{"formula": "ZrTi2FeNi2", "sg": "P21/m", "xc": "DFT-LDA", "mean density of states in a window of roughly ±0.4 eV centred on EF [states/eV per atom]": 0.772}